Calculated properties

Li2AgSn in Fm-3m, neutral Sn-on-Ag antisite, 32-atom cell | DFT (PBE) | mean outward shift of the defect site's first shell of neighbours: 0.052 Å | largest shift of a host atom: 0.056 Å
Al2GaInN4 in Cm, neutral Ga-site vacancy (VGa) (site 2 of 2), 32-atom cell | r2SCAN meta-GGA | mean outward shift of the defect site's first shell of neighbours: 0.208 Å | largest shift of a host atom: 0.228 Å
Al2Ga2AsSb3 in R3m, neutral Ga-site vacancy (VGa) (next to 4 Sb), 32-atom cell | DFT (PBEsol) | mean outward shift of the defect site's first shell of neighbours: -0.329 Å | largest shift of a host atom: 0.406 Å
HfBe5 in P6/mmm, neutral Be-site vacancy (VBe) (8-fold site), 54-atom cell | DFT (PBE) | mean outward shift of the defect site's first shell of neighbours: 0.011 Å | largest shift of a host atom: 0.058 Å